DFT results

r²SCAN+rVV10 gives layered hexagonal AlN alloyed with Y (33.3% of the cation sublattice), flat layers imposed (clamped to the wurtzite phase's (0001) plane at 0% biaxial strain, one quasi-random Al32Y16N48 cell) an effective coordination of Al atoms of 3.4, a mean bond length at Al sites of 1.859 angstrom, an effective coordination of Y atoms of 4.2, a mean bond length at Y sites of 2.194 angstrom, an effective coordination of N atoms of 2.9 and a mean bond length at N sites of 1.900 angstrom.
r²SCAN+rVV10 gives tetragonal (P42/nmc) ZrO2 with Al on 12.5% of the cation sites and compensating vacancies on 3.12% of the O sites (clamped to the polar phase's (001) plane at 0% biaxial strain, in its own lowest orientation, one quasi-random Zr28Al4O62 cell) (remark: the tetragonal cell is distorted, and is tetragonal only on average) an effective coordination of Al atoms of 4.2, a mean bond length at Al sites of 1.820 angstrom, an effective coordination of Zr atoms of 6.5, a mean bond length at Zr sites of 2.143 angstrom, an effective coordination of O atoms of 3.0 and a mean bond length at O sites of 2.087 angstrom.